First-principles data

Q: What does rev-vdW-DF2 give for the reaction NO* → N* + O* on Al/Cu-terminated θ-CuAl2(101)?
A: The N–O distance in the transition state, breaking bond is 1.75 Å, the TS imaginary mode frequency with a frozen slab (absolute value) is 447 cm⁻¹, the net Bader charge of the adsorbate at the transition state is -2.70 e and the zero-point energy correction to the forward activation energy is -0.03 eV.